r2SCAN+rVV10 run on Nb2MoTe4 (space group P1, no. 1) finished: magnetization M = 0.0 μB per atom
r2SCAN+rVV10 run on Sn3SiO5 (space group Pmc2_1, no. 26) finished: calculated minimum direct band gap = 1.14 eV
DFT-r2SCAN run on Re2Mn2C (space group P-3m1, no. 164) finished: atomic volume = 12 Å³ per atom
DFT-PBEsol run on Li8LuScTi4Te13 (space group P3m1, no. 156) finished: E_form = -0.9 eV/atom